Computed values

Q: What does r²SCAN give for a regular Si-Si bond with added 2 H near the interface of SiO2 on relaxed Si0.5Ge0.5(001) (0.7 Å into the Si0.5Ge0.5 from interface 2) (remark: one site in one model; not checked against measurements)?
A: The binding energy (positive if bound) relative to 2 separate atoms of interstitial H 8.6 Å into the Si0.5Ge0.5 (Fermi level at the VBM of Si0.5Ge0.5) is 2.62 eV, the binding energy (positive if bound) relative to 2 separate atoms of interstitial H 8.6 Å into the Si0.5Ge0.5 (Fermi level at mid-gap of Si0.5Ge0.5) is 2.74 eV and the binding energy (positive if bound) relative to 2 separate atoms of interstitial H 8.6 Å into the Si0.5Ge0.5 (Fermi level at the CBM of Si0.5Ge0.5) is 2.14 eV.